crystal, symmetry, functional, remark, mean carrier speed at the Fermi energy [10⁵ m/s]
ZrHfN2, P-6m2, DFT-LDA, doubtful, 4.892
AgSc2In, P4/mmm, BEEF-vdW, doubtful, 2.250
Ca2 In1 Pd1, P4/mmm, LAK, doubtful, 7.675
Mg2 Sc1 Zn1, P4mm, DFT-LDA, doubtful, 4.061